{"formula": "Li2 O6 Ta1 V1", "sg": "R-3", "case": "on the lattice of Li2TaAsO6", "xc": "PBE", "mean distance to the nearest neighbour [Å]": 1.905, "mean distance from the V site to its 6 nearest neighbours [Å]": 1.876}
{"formula": "Al1 Ga2 P3", "sg": "P3m1", "case": "+2% biaxial strain in the (0001) plane, other dimensions held", "xc": "PBEsol", "mean distance to the nearest neighbour [Å]": 2.377, "shortest distance from P to its first shell of neighbours [Å]": 2.370, "longest distance from P to its first shell of neighbours [Å]": 2.396}
{"formula": "Al8 C3 Ge3", "sg": "C2/m", "case": "on the lattice of Al8C3Si3", "xc": "PBEsol", "mean distance to the nearest neighbour [Å]": 2.088, "mean distance from the Ge site to its first shell of neighbours [Å]": 2.468}
{"formula": "SnVS4", "case": "sheet", "xc": "PBE", "mean distance to the nearest neighbour [Å]": 2.425, "height between the outermost atoms [Å]": 2.872, "lattice constant a [Å]": 3.470, "lattice constant b [Å]": 6.293, "mean distance from the Sn site to its 6 nearest neighbours [Å]": 2.583}
{"formula": "Bi1 Ga1 Se2 Te1", "case": "two-dimensional structure", "xc": "PBE", "mean distance to the nearest neighbour [Å]": 2.787, "height between the outermost atoms [Å]": 6.958, "lattice constant a [Å]": 4.044, "mean distance from the Ga site to its 6 nearest neighbours [Å]": 2.809}
{"formula": "Al3 C4 Zr2", "sg": "P6_3/mmc", "case": "+2% uniaxial strain along [11-20], other dimensions held", "xc": "PBE", "mean distance to the nearest neighbour [Å]": 2.123, "shortest distance from Al to its first shell of neighbours [Å]": 1.955, "longest distance from Al to its first shell of neighbours [Å]": 2.081}
{"formula": "Pb5 S4 Se2 Sn1", "sg": "C2/m", "case": "+3% uniaxial strain along [010], other dimensions held", "xc": "PBE", "mean distance to the nearest neighbour [Å]": 3.008, "shortest distance from Pb to its first shell of neighbours [Å]": 2.990, "longest distance from Pb to its first shell of neighbours [Å]": 3.112}
{"formula": "ZnSiN2", "sg": "R-3m", "case": "+5.4% shear strain between [0001] and [11-20]", "xc": "r2SCAN", "mean distance to the nearest neighbour [Å]": 1.963, "shortest distance from Si to its first shell of neighbours [Å]": 1.912, "longest distance from Si to its first shell of neighbours [Å]": 1.916}
{"formula": "AgH4SbO4", "sg": "P2/m", "case": "on the lattice of AgH4AsO4", "xc": "PBE+D3(BJ)", "mean distance to the nearest neighbour [Å]": 1.255, "mean distance from the Sb site to its 6 nearest neighbours [Å]": 2.293}
{"formula": "Hf1 O4 Ti1", "sg": "C2/m", "case": "+2.4% biaxial strain in the (001) plane, other dimensions held", "xc": "PBEsol", "mean distance to the nearest neighbour [Å]": 1.986, "shortest distance from Hf to its first shell of neighbours [Å]": 2.055, "longest distance from Hf to its first shell of neighbours [Å]": 2.161}
{"formula": "Ge1 Sb2 Te4", "sg": "R-3m", "case": "-2.25% uniaxial strain along [1-100], other dimensions held", "xc": "PBEsol", "mean distance to the nearest neighbour [Å]": 2.942, "shortest distance from Te to its first shell of neighbours [Å]": 2.890, "longest distance from Te to its first shell of neighbours [Å]": 3.236}
{"formula": "MnFeCo3Ni3", "sg": "P-4m2", "case": "+3.6% biaxial strain in the (001) plane, other dimensions held", "xc": "PBEsol", "mean distance to the nearest neighbour [Å]": 2.481, "shortest distance from Ni to its first shell of neighbours [Å]": 2.489, "longest distance from Ni to its first shell of neighbours [Å]": 2.572}
{"formula": "C5 Nb4 Ta1", "sg": "C2/m", "case": "on the lattice of TaNb4N5", "xc": "PBEsol", "mean distance to the nearest neighbour [Å]": 2.179, "mean distance from the C site to its 6 nearest neighbours [Å]": 2.192}
{"formula": "ZnCd2WN4", "sg": "Pc", "case": "+1.5% biaxial strain in the (001) plane, other dimensions held", "xc": "r2SCAN", "mean distance to the nearest neighbour [Å]": 2.004, "shortest distance from W to its first shell of neighbours [Å]": 1.874, "longest distance from W to its first shell of neighbours [Å]": 1.898}
{"formula": "Al3 N2 P1", "sg": "Cmc2_1", "case": "-4.5% uniaxial strain along [001], other dimensions held", "xc": "PBE", "mean distance to the nearest neighbour [Å]": 1.966, "shortest distance from N to its first shell of neighbours [Å]": 1.884, "longest distance from N to its first shell of neighbours [Å]": 1.938}
{"formula": "Lu1 Nb1 O4", "sg": "P-4m2", "case": "on the lattice of ScNbO4", "xc": "PBE", "mean distance to the nearest neighbour [Å]": 2.058, "mean distance from the Lu site to its 4 nearest neighbours [Å]": 2.116}
{"formula": "PbO", "case": "sheet, +1% biaxial strain in its plane", "xc": "PBEsol", "mean distance to the nearest neighbour [Å]": 2.327, "height between the outermost atoms [Å]": 2.365, "shortest distance from O to its first shell of neighbours [Å]": 2.327, "longest distance from O to its first shell of neighbours [Å]": 2.327}
{"formula": "MnZnTi2O6", "sg": "R3", "case": "+2.25% shear strain between [1-100] and [11-20]", "xc": "PBE", "mean distance to the nearest neighbour [Å]": 1.926, "shortest distance from Ti to its first shell of neighbours [Å]": 1.884, "longest distance from Ti to its first shell of neighbours [Å]": 2.124}
{"formula": "Hf1 S8 W3", "sg": "P-6m2", "case": "on the lattice of W3VS8", "xc": "PBE+D3(BJ)", "mean distance to the nearest neighbour [Å]": 2.421, "mean distance from the Hf site to its 6 nearest neighbours [Å]": 2.472}
{"formula": "Ga1 In1 O3", "sg": "R-3", "case": "+3.38% shear strain between [1-100] and [11-20]", "xc": "PBE", "mean distance to the nearest neighbour [Å]": 2.004, "shortest distance from Ga to its first shell of neighbours [Å]": 1.964, "longest distance from Ga to its first shell of neighbours [Å]": 2.110}
{"formula": "S1 Se1 Ti1", "sg": "P3m1", "case": "on the lattice of SnSSe", "xc": "PBE+D3(BJ)", "mean distance to the nearest neighbour [Å]": 2.532, "mean distance from the Ti site to its 6 nearest neighbours [Å]": 2.561}
{"formula": "cubic SrTiO3", "sg": "Pm-3m", "case": "+2.4% biaxial strain in the (001) plane, other dimensions held", "xc": "PBE", "mean distance to the nearest neighbour [Å]": 2.159, "shortest distance from Ti to its first shell of neighbours [Å]": 1.971, "longest distance from Ti to its first shell of neighbours [Å]": 2.018}
{"formula": "Cu1 O4 Pr2", "sg": "I4/mmm", "case": "+1.2% shear strain between [100] and [001]", "xc": "PBEsol", "mean distance to the nearest neighbour [Å]": 2.156, "shortest distance from O to its first shell of neighbours [Å]": 1.955, "longest distance from O to its first shell of neighbours [Å]": 2.314}
{"formula": "Co1 Ni2 Pt1 Si4", "sg": "Pm", "case": "+2% biaxial strain in the (001) plane, other dimensions held", "xc": "r2SCAN", "mean distance to the nearest neighbour [Å]": 2.306, "shortest distance from Si to its first shell of neighbours [Å]": 2.244, "longest distance from Si to its first shell of neighbours [Å]": 2.661}